Calculated properties

## intermetallic Sr2LaAg6, (10-10) film, ~14 Å thick ({11-20} of the parent hexagonal lattice), outermost Ag replaced by Cu
r2SCAN results
remark: doubtful
density of states within about 0.2 eV of the Fermi level: 0.482 states/eV per atom

## NiAgIn4 [P4/mmm]
HSE06 results
density of states within about 0.4 eV of the Fermi level: 0.334 states/eV per atom

## lead titanate (PbTiO3) [C2/m], (010) facet, 3.8 Å thin film
r2SCAN+rVV10 results
surface energy: 0.5 J/m2

## CsVMo2O8, (10-10) film, about 15 Å thick
HISS results
largest spin moment on one atom: 1.575 μB

## intermetallic SrPt6Ga4 [P-6m2], Hg atom occupying a Ga lattice site (9-fold site), 1/12 substitution
r2SCAN results
substitution energy: 2.6 eV

## Ga3PAsSb [P3m1], Se substituting for P (site 1 of 2), 1 in 8
N12 results
remark: doubtful
substitution energy: 0.1 eV

## potassium zinc cadmium hydride (K6ZnCdH10) [I-42m]
PBEsol results
hole mass (harmonic mean over directions): 1.820 m_e
shear modulus (Hill average): 12.22 GPa
Young's modulus (Hill average): 29.76 GPa
highest zone-centre vibration of the computed cell: 1524 cm⁻¹
energy of mixing from K3ZnH5 and K3CdH5 in the I4/mcm structure: 1.688 meV/atom
Poisson's ratio (Hill average): 0.218

## hafnium zirconium ruthenium carbide (Hf2ZrRu9C3) [P-3m1]
r2SCAN results
density: 11.49 g/cm³
mean distance to the nearest neighbour: 2.199 Å
lattice constant a: 5.747 Å
lattice constant c: 7.043 Å
mean distance from Hf to its 12 nearest neighbours: 2.872 Å
mean distance from Zr to its 12 nearest neighbours: 2.878 Å